Within DFT-HSE06, NiZnGe [P4/nmm] is found to have a calculated band gap Eg of 0.00 eV.
V2O3F3 [P1, triclinic] was studied in DFT-HSE06, where its calculated band gap Eg equals 2.62 eV.